Relaxed structures from a DFT study of tricarbonyl(1,3-cyclohexadiene)ruthenium adsorbed on hydroxylated anatase TiO2(001), with 4.7 terminal OH per nm²

They can include metastable forms and reference structures, such as a clean host or a free molecule. Learned potentials proposed many of the starting structures, and made any amorphous part.

A slab (C9H20O81RuTi36), relaxed in r2SCAN+rVV10 with the first 63 atoms held:
147
Lattice="11.3252 0 0 0 11.3252 0 0 0 33" pbc="T T F"
H 8.209 0.358 5
H 1.219 0.565 5.51
H 5.074 3.08 5.616
O 7.602 0.597 5.709
H 11.316 2.146 5.725
O 0.296 0.587 5.818
O 3.492 0.589 5.821
H 3.692 1.567 5.768
H 7.426 2.144 5.76
O 11.254 3.138 5.788
O 4.137 3.077 5.883
O 7.269 3.125 5.881
O 0.017 5.879 6.621
O 3.733 5.895 6.627
O 7.56 5.909 6.598
O 11.28 9.149 6.622
O 3.805 9.166 6.598
O 7.571 9.197 6.658
Ti 11.31 4.165 7.205
Ti 3.755 10.856 7.22
Ti 7.536 10.867 7.233
Ti 3.772 4.221 7.28
Ti 7.527 4.213 7.252
Ti 11.322 10.812 7.269
Ti -0.001 7.499 7.414
Ti 3.772 7.538 7.405
Ti 7.549 7.511 7.417
O 9.453 11.131 7.65
O 5.666 11.151 7.643
O 1.909 3.917 7.657
O 9.411 4.004 7.693
O 5.644 4.198 7.778
O 5.663 7.532 7.775
O 9.434 7.519 7.785
O 1.884 7.566 7.78
O 1.871 10.9 7.752
O 3.765 3.738 9.233
O 7.541 3.722 9.218
O 11.323 3.737 9.187
O 7.551 11.246 9.197
O 11.315 11.25 9.237
O 3.781 11.277 9.204
O 3.774 7.502 9.328
O 7.546 7.479 9.333
O 11.324 7.494 9.337
Ti 1.874 3.714 9.639
Ti 9.431 3.734 9.633
Ti 5.655 11.305 9.639
Ti 9.438 11.298 9.65
Ti 5.659 3.75 9.663
Ti 1.887 7.501 9.727
Ti 5.658 7.518 9.728
Ti 9.437 7.51 9.728
Ti 1.89 11.271 9.658
O 1.877 1.839 10.058
O 5.665 1.846 10.059
O 9.434 1.844 10.06
O 1.883 5.615 10.093
O 5.657 5.631 10.125
O 9.435 5.617 10.103
O 1.894 9.389 10.119
O 5.66 9.404 10.093
O 9.427 9.398 10.096
O 5.643 11.286 11.604
O 9.441 11.296 11.636
O 1.877 3.722 11.67
O 5.668 3.722 11.694
O 9.425 3.724 11.678
O 1.884 7.511 11.674
O 5.658 7.518 11.699
O 9.431 7.509 11.689
O 1.885 11.295 11.657
Ti 1.884 9.413 12.04
Ti 5.65 9.408 12.033
Ti 9.43 9.414 12.029
Ti 5.655 1.826 12.081
Ti 1.888 1.861 12.105
Ti 9.43 1.863 12.097
Ti 1.882 5.609 12.096
Ti 5.668 5.587 12.123
Ti 9.431 5.598 12.125
O 3.767 9.415 12.442
O 7.542 9.419 12.42
O 11.32 9.394 12.43
O 3.765 1.845 12.533
O 7.552 1.811 12.509
O 11.317 1.819 12.544
O 3.779 5.62 12.529
O 11.322 5.592 12.534
O 7.54 5.624 12.573
O 5.67 1.42 13.973
O 1.895 5.999 13.998
O 1.876 9.416 13.992
O 9.431 9.431 13.974
O 5.656 9.466 13.983
O 1.885 1.721 14.092
O 9.412 1.696 14.088
O 5.635 5.775 14.119
O 9.449 5.848 14.068
Ti 7.542 9.409 14.339
Ti 11.317 9.409 14.344
Ti 3.763 9.43 14.365
Ti 0.007 1.447 14.51
Ti 3.793 1.42 14.514
Ti 7.543 1.383 14.48
Ti 0.011 6.075 14.502
Ti 3.775 6.09 14.485
Ti 7.555 6.054 14.558
O 3.81 7.767 15.111
O 7.538 7.774 15.124
O 11.287 7.775 15.112
O 11.3 11.104 15.087
O 7.587 11.045 15.152
O 3.733 11.064 15.158
O 4.098 2.501 15.892
O 7.178 2.525 15.872
O 3.434 4.975 15.92
O 0.214 5.053 15.938
O 11.273 2.508 16.019
H 3.87 3.474 15.97
H 0.083 4.066 16.037
O 7.623 5.07 16.014
H 6.234 2.53 16.121
H 7.55 4.08 16.061
H 2.503 4.982 16.2
H 10.694 2.189 16.727
H 9.699 7.107 17.006
O 1.652 9.325 17.157
H 7.781 8.701 17.48
O 9.572 0.828 17.678
C 0.643 9.351 17.705
C 9.494 7.46 18.008
C 9.851 11.095 18.042
C 8.43 8.353 18.273
Ru 10.336 9.377 18.699
H 11.255 6.634 18.904
C 10.346 7.186 19.125
C 8.369 8.85 19.613
H 7.668 9.658 19.796
C 11.074 9.883 20.383
H 9.372 5.883 20.507
C 9.73 6.919 20.481
C 8.578 7.894 20.768
H 7.645 7.345 20.942
H 10.501 6.995 21.25
O 0.145 10.142 21.426
H 8.772 8.464 21.679

A slab (C9H20O81RuTi36), relaxed in r2SCAN+rVV10 with the first 63 atoms held:
147
Lattice="11.3252 0 0 0 11.3252 0 0 0 33" pbc="T T F"
H 8.209 0.358 5
H 1.219 0.565 5.51
H 5.074 3.08 5.616
O 7.602 0.597 5.709
H 11.316 2.146 5.725
O 0.296 0.587 5.818
O 3.492 0.589 5.821
H 3.692 1.567 5.768
H 7.426 2.144 5.76
O 11.254 3.138 5.788
O 4.137 3.077 5.883
O 7.269 3.125 5.881
O 0.017 5.879 6.621
O 3.733 5.895 6.627
O 7.56 5.909 6.598
O 11.28 9.149 6.622
O 3.805 9.166 6.598
O 7.571 9.197 6.658
Ti 11.31 4.165 7.205
Ti 3.755 10.856 7.22
Ti 7.536 10.867 7.233
Ti 3.772 4.221 7.28
Ti 7.527 4.213 7.252
Ti 11.322 10.812 7.269
Ti -0.001 7.499 7.414
Ti 3.772 7.538 7.405
Ti 7.549 7.511 7.417
O 9.453 11.131 7.65
O 5.666 11.151 7.643
O 1.909 3.917 7.657
O 9.411 4.004 7.693
O 5.644 4.198 7.778
O 5.663 7.532 7.775
O 9.434 7.519 7.785
O 1.884 7.566 7.78
O 1.871 10.9 7.752
O 3.765 3.738 9.233
O 7.541 3.722 9.218
O 11.323 3.737 9.187
O 7.551 11.246 9.197
O 11.315 11.25 9.237
O 3.781 11.277 9.204
O 3.774 7.502 9.328
O 7.546 7.479 9.333
O 11.324 7.494 9.337
Ti 1.874 3.714 9.639
Ti 9.431 3.734 9.633
Ti 5.655 11.305 9.639
Ti 9.438 11.298 9.65
Ti 5.659 3.75 9.663
Ti 1.887 7.501 9.727
Ti 5.658 7.518 9.728
Ti 9.437 7.51 9.728
Ti 1.89 11.271 9.658
O 1.877 1.839 10.058
O 5.665 1.846 10.059
O 9.434 1.844 10.06
O 1.883 5.615 10.093
O 5.657 5.631 10.125
O 9.435 5.617 10.103
O 1.894 9.389 10.119
O 5.66 9.404 10.093
O 9.427 9.398 10.096
O 5.642 11.286 11.604
O 9.44 11.296 11.636
O 1.876 3.722 11.67
O 5.667 3.722 11.694
O 9.424 3.724 11.678
O 1.883 7.511 11.674
O 5.657 7.518 11.699
O 9.43 7.509 11.689
O 1.885 11.295 11.657
Ti 1.884 9.413 12.04
Ti 5.65 9.408 12.033
Ti 9.43 9.414 12.029
Ti 5.654 1.826 12.081
Ti 1.888 1.861 12.105
Ti 9.429 1.863 12.097
Ti 1.882 5.609 12.096
Ti 5.667 5.587 12.123
Ti 9.43 5.598 12.125
O 3.766 9.415 12.442
O 7.541 9.419 12.42
O 11.32 9.394 12.43
O 3.765 1.845 12.533
O 7.551 1.811 12.509
O 11.317 1.819 12.545
O 3.778 5.62 12.529
O 11.322 5.592 12.534
O 7.539 5.624 12.572
O 5.67 1.418 13.973
O 1.895 6.001 13.998
O 1.875 9.417 13.992
O 9.431 9.431 13.974
O 5.656 9.467 13.983
O 1.885 1.72 14.092
O 9.411 1.697 14.088
O 5.634 5.774 14.119
O 9.448 5.848 14.068
Ti 7.542 9.409 14.338
Ti 11.317 9.41 14.344
Ti 3.763 9.431 14.365
Ti 0.006 1.448 14.51
Ti 3.792 1.42 14.514
Ti 7.542 1.382 14.48
Ti 0.01 6.075 14.502
Ti 3.774 6.091 14.485
Ti 7.554 6.053 14.557
O 3.81 7.768 15.111
O 7.536 7.774 15.121
O 11.285 7.775 15.112
O 11.298 11.105 15.087
O 7.587 11.045 15.153
O 3.732 11.063 15.159
O 4.097 2.502 15.891
O 7.176 2.525 15.872
O 3.433 4.975 15.92
O 0.215 5.054 15.938
O 11.273 2.509 16.018
H 3.869 3.475 15.969
H 0.083 4.066 16.036
O 7.622 5.071 16.014
H 6.232 2.53 16.121
H 7.549 4.08 16.061
H 2.501 4.983 16.199
H 10.697 2.192 16.73
H 9.628 7.165 16.958
O 1.621 9.325 17.163
H 7.736 8.782 17.468
O 9.579 0.856 17.705
C 0.611 9.353 17.71
C 9.427 7.498 17.967
C 9.843 11.117 18.062
C 8.379 8.403 18.252
Ru 10.302 9.384 18.698
H 11.173 6.622 18.844
C 10.274 7.185 19.077
C 8.325 8.871 19.602
H 7.638 9.687 19.803
H 9.274 5.868 20.427
C 9.652 6.897 20.427
C 11.041 9.848 20.395
C 8.517 7.886 20.736
H 7.574 7.351 20.897
H 10.423 6.941 21.198
O 0.111 10.082 21.443
H 8.721 8.432 21.658
